DFT results

optB86b-vdW on r2SCAN geometries gives dissolved Cu in NiAl in Pm-3m (rich limits set by the pure elements or spontaneous vacancies, ignoring other compounds) (remark: the same calculation in r2SCAN missed its lab check; this route is in doubt) an equilibrium E_a for Ni-vacancy-assisted diffusion from the ground-state site, Ni-rich of 4.57 eV and an equilibrium activation energy Q for diffusion via Ni vacancies in the Al-rich limit, measured from its lowest-energy site of 2.51 eV.